First-principles data

* tetragonal Al4GaFe5 [P4/mmm, no. 123], (110) face, slab thickness = 4.0 Å: r²SCAN net spin moment 1.27 Bohr magnetons per atom
* GaAlNSb [Cc]: HSE separation of the closest pair of atoms 1.932 angstrom
* Ga5P2Sb3 [R3m], (11-20) surface, 8.3 Å film: r²SCAN surface formation energy 0.52 J m⁻²
* orthorhombic WNbTa2Se8 [Pmm2, no. 25], P dopant on a Se site (P_Se) (next to 1 Ta and 2 W), 1 out of 16: r2SCAN-L (remark: doubtful: it includes the strain energy of another functional's geometry) energy of substitution 1.17 eV
* monoclinic TeSO4 [Cc, no. 9], N dopant on an O site (N_O) (site 2 of 4), 1 out of 16: MS0 net μ_spin per cell 1 μ_B, max. atomic spin moment ms 0.200 μ_B
* orthorhombic TiV2O5 [Cmcm, no. 63], (001) face, slab thickness = 14.6 Å: HSE computed bandgap 1.90 eV
* Ag7Cu3 [Amm2], (010) surface, 4.0 Å film: HSE computed bandgap 0.00 eV
* MgRh2NiC [P4/mmm]: optB88-vdW (remark: doubtful: the average over energy may be far from the value at the Fermi level itself, and can even change the other way) DOS within ~0.4 eV of EF 0.419 states/eV per atom
* tetragonal WHf2Si2 [P4/mbm, no. 127]: rVV10 DOS within ~0.2 eV of EF 0.291 states/eV per atom
* tetragonal TaCaGe [P4/nmm, no. 129], (101) face, slab thickness = 10.8 Å: optPBE-vdW (remark: doubtful: it includes the strain energy of another functional's geometry) surface formation energy 1.69 J m⁻²
* Sn3S5Se, P dopant on a S site (P_S) (site 2 of 2) in a sheet, 1 out of 20: HISS (remark: doubtful: differences from other cells or methods may come from unequal k-meshes, smearings or other settings) computed largest energy gap near the Fermi level 1.366 eV, computed energy gap between occupied and unoccupied states 0.650 eV
* monoclinic CuCo5Ni5 [Cm, no. 8]: MACE-MPA-0 (machine-learned potential) K0 207 GPa
* TaHf3Se8, neutral vacancy on the Se sublattice (V_Se) (site 1 of 4) in a sheet, supercell size: 36 atoms: GGA-PBEsol DOS within ~0.4 eV of EF 0.290 states/eV per atom
* trigonal Ga6Ti10N [P-31m, no. 162]: GGA-PBEsol K0 135 GPa
* hexagonal Al3NiPt2Ti3 [P-62m, no. 189]: OFR2 DOS within ~0.4 eV of EF 0.614 states/eV per atom
* Mn4FeNi5 [C2/m], (110) surface, 7.7 Å film: r²SCAN work function φ 4.21 eV